Simulation summary

Task: estimate the r²SCAN result for Co8Li8C32O31Se in R3m.
Answer: ΔEf -0.80 eV per atom

Task: estimate the r²SCAN result for CoFe2 in P-3m1.
Answer: ΔEf -0.16 eV per atom

Q: What does HSEsol give for TlBaHfTaO6 in F-43m?
A: The ΔEf is -2.95 eV per atom.

Q: What does r²SCAN give for TiLiSi in P63/mmc?
A: The ΔEf is -0.40 eV per atom.